Calculations on BaSrPt<sub>2</sub>Sn<sub>6</sub> (Amm2) with HSEsol (remark: doubtful) yield a density of states within about 0.2 eV of the Fermi level of 0.345 states/eV per atom.